Simulation summary

Q: What does r²SCAN on r²SCAN+rVV10 geometries give for a freestanding anatase-phase (I41/amd) TiO2 nanosheet with (110) faces and 4 cation layers (no adsorbates) (remark: not checked against measurements; these methods wrongly put other TiO2 phases below rutile)?
A: The energy relative to bulk rutile (P42/mnm) is 888.9 meV per cation and the energy of the bulk counterpart above bulk rutile (P42/mnm) is -42.5 meV per cation.